PBEsol+DMFT run on AgCrTiS4 (I212121) finished: highest long-lived on-site d-electron moment in the paramagnetic (PM) phase = 3.063 Bohr magnetons, max. instantaneous d moment = 3.288 Bohr magnetons
PBEsol+DMFT run on VNbO4 (C2/c, #15) finished: highest long-lived on-site d-electron moment in the paramagnetic (PM) phase = 1.928 Bohr magnetons, max. instantaneous d moment = 2.149 Bohr magnetons
PBEsol+DMFT run on ZrTiPd (P4/nmm, #129) finished: highest long-lived on-site d-electron moment in the paramagnetic (PM) phase = 0.121 Bohr magnetons, max. instantaneous d moment = 1.666 Bohr magnetons
PBEsol+DMFT run on TiMnGaC (P-6m2, #187), B dopant on a C site (B_C), sublattice concentration 1/8 finished: highest long-lived on-site d-electron moment in the paramagnetic (PM) phase = 1.182 Bohr magnetons, max. instantaneous d moment = 2.253 Bohr magnetons
PBEsol+DMFT run on Zr3TiGe2 (Fmm2) finished: highest long-lived on-site d-electron moment in the paramagnetic (PM) phase = 0.143 Bohr magnetons, max. instantaneous d moment = 1.632 Bohr magnetons, mass enhancement m*/m = 1.071
PBEsol+DMFT run on Hf2TiV2Se10 (P-3m1), neutral Ti-on-Hf antisite, 45-atom cell finished: highest long-lived on-site d-electron moment in the paramagnetic (PM) phase = 1.153 Bohr magnetons, max. instantaneous d moment = 2.066 Bohr magnetons
PBEsol+DMFT run on CrPt6Sb (P4/mmm), neutral Cr-on-Sb antisite, 32-atom cell finished: highest long-lived on-site d-electron moment in the paramagnetic (PM) phase = 3.810 Bohr magnetons, max. instantaneous d moment = 3.988 Bohr magnetons
PBEsol+DMFT run on MgV2ZrO6 (R3) finished: highest long-lived on-site d-electron moment in the paramagnetic (PM) phase = 1.929 Bohr magnetons, max. instantaneous d moment = 2.140 Bohr magnetons